formula & symmetry & system & method & remark & result \\
\hline
an adlayer of atomic Al on Al/Ni-terminated NiAl(110) & - & 0.94 nm² cell & RPBE//rev-vdW-DF2 & not checked against measurements; lies above a mixture of thinner and denser layers in rev-vdW-DF2 & average formation energy per adsorbate at a coverage of 4.3 nm⁻², relative to bulk Al 0.02 eV; average formation energy per adsorbate at a coverage of 6.4 nm⁻², relative to bulk Al -0.07 eV; average formation energy per adsorbate at a coverage of 8.5 nm⁻², relative to bulk Al -0.13 eV; average formation energy per adsorbate at a coverage of 10.7 nm⁻², relative to bulk Al -0.16 eV \\
4H-carborundum & - & $\mathrm{B_{C}}$ defect, in its lowest form at each charge & HSE06 & not checked against measurements & P$_{min}$ (q = 0), lowest principal value of the elastic dipole tensor P$_{ij}$ (P > 0 for expansion) 0.8 eV; intermediate eigenvalue of the elastic dipole tensor in charge state 0 (positive for lattice expansion) 9.9 eV; highest principal component of the elastic dipole tensor, P$_{max}$ (charge state 0, positive for expansion of the host) 10.0 eV \\
added Bi atom in a-SiCN:H (H content 39 at.%) & - & charge +1, mean over cells' lowest sites & r2SCAN & the glass is a bond-switching model & Bader partial charge of bismuth 0.73 e; total spin moment of the cell 0 μ_B \\
Au(111) (clean surface) & - & ordered monolayer of the thiol C18H38S (R-SH → RS* + ½ H2, R = octadecyl) & BEEF-vdW on rev-vdW-DF2 geometries & not checked against measurements; without the metal adatoms that real thiolates bind; without the herringbone reconstruction; a small difference, which magnifies errors & reaction energy per additional molecule as coverage goes from 3.92 to 4.58 nm⁻² (negative if favourable) -2.1 eV; reaction energy per additional molecule as coverage goes from 4.58 to 5.49 nm⁻² (negative if favourable) 0.5 eV \\
InGaZnO4 & P2/m & Al on Zn's site next to a vacancy of Zn, Ga and Zn ordered in rows, charge -1, atom: O with 3 In at 2.09 to 2.10 Å, 2.0 Å from the defect & PBEsol ΔSCF on r2SCAN geometries & such values missed their lab check & O 1s BE shift referenced to the same crystallographic site in the pristine host -1.11 eV; ΔE$_B$(O 1s) relative to the perfect-crystal O site average -1.35 eV \\
the reaction NH2N* → NH2* + N* on Cu(111) & - & - & rev-vdW-DF2 & - & r‡(N–N), breaking bond 2.19 Å; imaginary frequency of the transition state (magnitude, rigid slab) 259 cm⁻¹; q$_{Bader}$(ads) at the TS -0.97 e; E$_{ZPE}$(TS) − E$_{ZPE}$(IS) -0.07 eV \\
fluorinated Y$_2$O$_3$(111) surface of the bixbyite phase at a F coverage of 3.1 nm⁻² & - & ligand transfer F* + SiCl2(CH3)2 → Cl* + SiFCl(CH3)2, which hands Cl to a top Y atom (originally bonded to 3 O and 3 F), 1.94 nm² cell & r2SCAN+rVV10 & - & TS Bader partial charge on the reacting F atom -0.90 e; TS Bader partial charge on the reacting Si atom 2.95 e; TS Bader partial charge on the reacting Cl atom -0.77 e \\
an extra Ru atom in fluorosilicate glass (SiOF) with 7% F & - & charge 0, mean over cells' lowest sites & r2SCAN & the glass is a bond-switching model & Bader partial charge of ruthenium 0.21 e; total spin moment of the cell 2 μ_B \\